DFT results

formula; symmetry; case; method; remark; result
CuAu-I ordered GaInAs2; P-4m2, No. 115; Mg on the Ga site, in the growth that favours it most; r²SCAN+rVV10 with HSE06 band edges; -; "charge-state 0 formation energy (EF at the VB maximum) 0.66 eV; charge-state -1 formation energy (EF at the VB maximum) 0.68 eV"
bulk 2H-tungsten disulfide; -; diffusion of interstitial Mg, q = +2; HSE; -; migration energy barrier Em parallel to the (0 0 1) plane 1.05 eV
BiInPd2Hf2(101) slab; I-42d, No. 122; Pd termination above HfBi, Pd and HfIn, from the bulk band edges; HSE; -; IP 4.10 eV
AlPt2(100) slab; Pnma, No. 62; Pt termination above Pt and Al; r²SCAN; -; surface energy γ 1.99 J m⁻²
half-Heusler titanium cobalt antimonide; -; C on the Sb site, in the growth that favours it most; r²SCAN with HSE06 band edges; -; "charge-state +3 formation energy (EF at the VB maximum) 3.78 eV; charge-state +2 formation energy (EF at the VB maximum) 4.31 eV; charge-state +1 formation energy (EF at the VB maximum) 4.52 eV; charge-state 0 formation energy (EF at the VB maximum) 4.98 eV; charge-state -1 formation energy (EF at the VB maximum) 5.47 eV"
Nb3B4; Immm, No. 71; isolated Si solute atom; r²SCAN; "it replaces B; with a chemical potential of -0.75 eV for the replaced atom"; solution energy E_sol (elemental solute reference) 1.00 eV
β-Mg24Y5(211) slab; -; Mg termination above 4 Mg and, on the other side, Mg termination above 2 Mg and 2 Mg; r²SCAN; -; "mean surface energy γ 0.91 J m⁻²; average of the principal surface stresses (mean of both faces, tension positive) 0.6 N/m"
BiSr4I5; C2/m, No. 12; Te on the Bi site, in the growth that favours it most; r²SCAN+rVV10 with HSE06 band edges; -; defect formation enthalpy with the Fermi energy at midgap -0.45 eV
CaSe2O5; Pbca; interstitial O, in the growth that favours it most; r²SCAN with HSE06 band edges; -; defect formation enthalpy with the Fermi energy at midgap 1.49 eV
GaPSeS3; P1; F on Se's site; DD-RSH-CAM; -; "transition level ε(+/−) measured from the VBM 2.06 eV; transition level ε(+/−) measured down from the CBM 1.61 eV"
IrRhHf2As2; Pm, No. 6; Rh monovacancy, site 1a at 0.19 0 0.56; r²SCAN with HSE06 band edges; -; "transition level ε(+/0) measured from the VBM 0.56 eV; transition level ε(+/0) measured down from the CBM 0.00 eV"
BaB2Se4; Cccm, No. 66; Si on the B site, in the growth that favours it most; r²SCAN+rVV10 with HSE06 band edges; further charges may be stable; defect formation enthalpy with the Fermi energy at midgap 1.31 eV